crystal & space group & system & theory & remark & 200 K lattice thermal conductivity [W m⁻¹ K⁻¹] & 400 K lattice thermal conductivity [W m⁻¹ K⁻¹] & 600 K lattice thermal conductivity [W m⁻¹ K⁻¹] \\
\hline
zincblende gallium(III) arsenide & - & Ti substituting for Ga (Ti$_{Ga}$), charge state -1, 2 unpaired electrons, free-carrier scattering neglected, defect concentration 1 × 10²⁰ cm⁻³ & PBEsol (partly with r2SCAN force constants) + T-matrix and Boltzmann transport & the same calculation in r2SCAN missed its lab check on dopants that give free carriers; the defect's scattering is probably a little low; leaves out scattering by the defect's spin or reorientation; from a small supercell, whose images affect the defect strongly; the force constants are rough; sensitive to a small gap between the defect's levels & 31.6 & 17.2 & 11.8 \\
wurtzite gallium(III) nitride & P6$_3$mc & Si substituting for N (Si$_{N}$), uncharged, 1 unpaired spin per defect, 1×10^20 defects per cm³, mean over directions & PBEsol (partly with r2SCAN force constants) + T-matrix and Boltzmann transport & the same calculation in r2SCAN missed its lab check; leaves out scattering by the defect's spin or reorientation; the change in the bonds probably reaches beyond the atoms calculated; from a small supercell, whose images affect the defect strongly & 100 & 63.1 & 47.9 \\
BN & F-43m & interstitial Si, charge +2, no free-carrier scattering, 1e20 defects/cm³ & PBEsol (partly with r2SCAN force constants) + T-matrix and Boltzmann transport & the same calculation in r2SCAN missed its lab check on dopants that give free carriers; the defect's scattering is probably a little low; from a small supercell, whose images affect the defect strongly & 324 & 212 & 192 \\
cubic boron arsenide & - & Ti interstitial defect (Ti$_{i}$), charge state +1, 3 unpaired electrons, free-carrier scattering neglected, defect concentration 1 × 10²⁰ cm⁻³ & HSE06 (partly with r2SCAN force constants) + T-matrix and Boltzmann transport & the same calculation in r2SCAN missed its lab check on dopants that give free carriers; leaves out scattering by the defect's spin or reorientation & 205 & 111 & 85.2 \\